| Formula | System | Theory | Remark | Surface-dipole contribution to the work function change on coating (vacuum-level step, no band bending) [eV] |
|---|---|---|---|---|
| bare anatase TiO2(101) | ordered monolayer of C6H6O (R-OH → RO* + H*, R = phenyl, H* on a surface anion), 2.58 molecules per nm², 1 per cell | optB88-vdW on rev-vdW-DF2 geometries | this kind of calculation missed its lab check; such changes were mostly too negative | -0.99 |